Computed values

Q: What does optB86b-vdW give for NbGeO4 in I-4 (on the lattice of VGeO4)?
A: The density of states within about 0.2 eV of the Fermi level is 0.499 states/eV per atom.

Task: estimate the r2SCAN result for Au3Ni4Co in Cmmm.
Answer: density of states within about 0.2 eV of the Fermi level 1.099 states/eV per atom, spin polarisation near the Fermi level -73.75 % and largest spin moment on one atom 2.155 μB

Q: What does WC give for Cu2Y2Ge in Cmmm?
A: The density of states within about 0.2 eV of the Fermi level is 0.677 states/eV per atom.

Task: estimate the v2-sregTM result for NbTi2Se3Te3 in P3m1 (in the unit cell of Hf2NbSe3Te3).
Answer: density of states within about 0.2 eV of the Fermi level 0.626 states/eV per atom

Q: What does rVV10 give for ZnSnSeTe in R3m?
A: The density of states within about 0.2 eV of the Fermi level is 0.043 states/eV per atom.

Task: estimate the OFR2 result for Pd5SnTe2 in I4/mmm.
Answer: density of states within about 0.2 eV of the Fermi level 0.368 states/eV per atom

Task: estimate the r2SCAN result for Cu2InSb in P4/mmm.
Answer: density of states within about 0.2 eV of the Fermi level 0.427 states/eV per atom and mean Fermi velocity 9.805 10⁵ m/s

Q: What does LDA give for ZrPt6Cu in P4/mmm?
A: The density of states within about 0.2 eV of the Fermi level is 0.877 states/eV per atom.

Task: estimate the HISS result for AgAuEr in I4mm.
Answer: density of states within about 0.2 eV of the Fermi level 0.284 states/eV per atom, spin polarisation near the Fermi level -0.70 % and largest spin moment on one atom 3.018 μB

Task: estimate the MS1 result for FeAs in I41md.
Answer: density of states within about 0.2 eV of the Fermi level 0.407 states/eV per atom, mean Fermi velocity 4.467 10⁵ m/s, spin polarisation near the Fermi level 0.49 % and largest spin moment on one atom 1.664 μB
Experiment gives FeAs (MnP type, Pnma) an ordered moment of 0.51 μB (for Fe, double helix).

Task: estimate the MVS result for fcc Au.
Answer: density of states within about 0.2 eV of the Fermi level 0.258 states/eV per atom and mean Fermi velocity 14.83 10⁵ m/s

Task: estimate the PBEsol result for Nb5Se4 in I4/m (+0.75% uniaxial strain along [100]).
Answer: density of states within about 0.2 eV of the Fermi level 0.537 states/eV per atom, energy relative to the unstrained cell 0.266 meV/atom and uniaxial stress, positive in tension 0.678 GPa

Task: estimate the SOGGA result for CuAgNi4 in Amm2.
Answer: density of states within about 0.2 eV of the Fermi level 1.579 states/eV per atom, spin polarisation near the Fermi level -73.93 % and largest spin moment on one atom 0.515 μB

Task: estimate the r²SCAN+SOC result for Pt3V in Pmmn.
Answer: density of states within about 0.2 eV of the Fermi level 0.810 states/eV per atom and energy relative to the Pm-3m structure 26.22 meV/atom

Task: estimate the r²SCAN+rVV10 result for Zr2NiGeSi in C2/m (-2.4% biaxial strain in the (001) plane).
Answer: density of states within about 0.2 eV of the Fermi level 0.514 states/eV per atom

Q: What does LDA give for NiTa7 in I4/mmm (at p = 4.5 GPa)?
A: The density of states within about 0.2 eV of the Fermi level is 0.734 states/eV per atom.